Calculated properties

Task: estimate the optB88-vdW//rev-vdW-DF2 result for the reaction NHN* → NH* + N* on Ru(10-11) (remark: not checked against measurements).
Answer: ΔE_rxn (species adsorbed separately) -1.64 eV

Task: estimate the optB88-vdW//r²SCAN+rVV10 result for the reaction HfCp(OMe)3 → Hf(C5H5)(OMe)2* + OMe* (HfCp(OMe)3 = (cyclopentadienyl)trimethoxohafnium) on clean Mo(110) (1.12 nm² cell) (remark: not checked against measurements).
Answer: energy of the adsorbed products relative to the separated reactants, with surface annealing -3.16 eV